Simulation summary

* thionyl chloride (P2₁/c), P = 2 GPa: HSE06+D3 (remark: doubtful) electron effective mass 1.96 m_e
* Ba₂CoNaN (P4/mmm): HSE06 (remark: without LO-TO splitting) highest zone-center phonon 660 cm-1
* MnFe₄Pt₃Pd₄ (Pmmm): MACE-MPA-0 (machine-learned potential) (remark: not the ground state; without LO-TO splitting) highest zone-center phonon 230 cm-1
* Nb₃WSi₂C₆ (P3m1): BEEF-vdW formation energy 0.16 eV/atom
* Ge₅C₇ (Cm), -1.2% (001) biaxial strain: r2SCAN volume 11.0 Å³/atom
* HgAt (Fm-3m): LDA (remark: doubtful: the cell is unstable against strain in DFT) elastic constant C11 31.96 GPa, elastic constant C12 38.58 GPa, elastic constant C44 4.64 GPa
* MgGeO3 (P21/m): rev-vdW-DF2 hole mass (harmonic mean over directions) 3.682 m_e
* Ti₃S₄Se₂ (P3m1): r2SCAN+D3(BJ) (remark: doubtful: the gap is so narrow that the bands may be crossed or inverted) calculated smallest direct gap 0.681 eV
* Sn₃Pb₄SeTe₆ (C2/m): r2SCAN formation energy -0.41 eV/atom
* HgSb₂SeSCl₂ (Cm): r2SCAN median energy of the optical transitions 4.245 eV
* Sc₂SbSe (Pmmn): optB88-vdW formation energy -1.34 eV/atom
* V₅S₆ (P-31c): PET-OMat-S (machine-learned potential) formation energy -0.92 eV/atom